Crystal & Space group & System & Theory & Remark & Weakest principal silicon-29 hyperfine coupling [MHz] & Middle principal silicon-29 HFC value by magnitude [MHz] & Largest-magnitude principal component of A(²⁹Si) [MHz] \\
\hline
4H-carborundum & - & substitutional Cl on the C site neighboring a F interstitial, 4H polytype, charge +1, spin 1/2, on the hexagonal site of C, about C1 symmetry, nucleus: Si with 3 C at 1.83 to 1.84 Å, 1 Cl at 2.55 Å and 1 Si at 2.63 Å, with the most spin & HSE06 & the isotropic part lacks core polarization & -56.6 & -56.7 & -194 \\
elemental silicon-I & - & substitutional C atom neighboring a substitutional In atom, charge 0, spin 1/2, about Cs symmetry, nucleus: Si with 3 Si at 2.32 to 2.34 Å and 1 In at 2.61 Å, with the most spin, mean of 2 alike & HSE06 & the cell is far too small for this state; the isotropic part lacks core polarization & -3.51 & -4.29 & -41.4 \\
β-trisilicon tetranitride & - & Rh interstitial, charge -2, spin 1/2, about C3h symmetry, nucleus: Si with 4 N at 1.72 to 1.74 Å, 6.05 Å from the atom with the most spin, mean of 6 alike & HSE06 & this charge is never the stable one; the isotropic part lacks core polarization & -2.75 & -2.78 & -2.91 \\
hafnium(IV) silicate (HfSiO$_{4}$) & I4$_{1}$/amd & substitutional Al on the Si site neighboring substitutional Y on the Hf site, charge -1, spin 1/2, about Cs symmetry, nucleus: Si with 4 O at 1.62 to 1.63 Å, 3.49 Å from the atom with the most spin, mean of 2 alike & HSE06 & the isotropic part lacks core polarization & 0.54 & 1.50 & 1.59 \\
Si2N2O & Cmc21 & F on O's site next to P on Si's site, charge -1, spin 1/2, about C1 symmetry, nucleus: Si with 1 O at 1.63 Å and 3 N at 1.71 to 1.75 Å, 3.09 Å from the atom with the most spin & HSE06 & this charge is never the stable one; the isotropic part lacks core polarization & -82.4 & -82.8 & -94.0 \\
quartz (silicon(IV) oxide) & P3$_{2}$21 & substitutional Ge on the Si site neighboring substitutional Zr on the Si site, charge -1, spin 1/2, about C1 symmetry, nucleus: Si with 4 O at 1.59 to 1.64 Å, 3.08 Å from the atom with the most spin & HSE06 & a lower, rearranged state exists; the isotropic part lacks core polarization & -16.3 & -16.6 & -23.2 \\